Compound; Space group; System; Method; Remark; Nuclear quadrupole coupling constant of ⁴⁵Sc [MHz]
w-aluminum nitride; -; scandium-hydrogen pair (Sc_Al–H_i), charge 0, spin 1/2, about Cs symmetry, nucleus: Sc with 1 H at 2.03 Å and 4 N at 2.05 to 2.11 Å, part of the defect, 2.03 Å from the atom with the most spin; PBEsol on HSE06 geometries; "not checked against measurements; this charge is never the stable one"; -16.4
anatase titanium dioxide; #141; scandium replacing titanium (Sc_Ti), charge 0, spin 1/2, about C2v symmetry, nucleus: Sc with 6 O at 2.03 to 2.24 Å, part of the defect, 2.24 Å from the atom with the most spin; PBEsol on HSE06 geometries; "not checked against measurements; a lower, rearranged state exists"; -10.4
monoclinic HfO2; P21/c; Sc on Hf's site next to W on Hf's site, charge +2, spin 1/2, about C1 symmetry, nucleus: Sc with 7 O at 2.09 to 2.30 Å, part of the defect, 2.18 Å from the atom with the most spin; r²SCAN on HSE06 geometries; "not checked against measurements; the sign means little, as η is near 1"; 9.49